Compound & Symmetry & Theory & Surface formation energy [J m-2] \\
\hline
BeAl$_3$(310) surface & Pm$\bar{3}$m & PBEsol & 1.1 \\
LiMnAlF$_6$(30$\bar{3}$2) surface & P321 & r2SCAN+U & 0.7 \\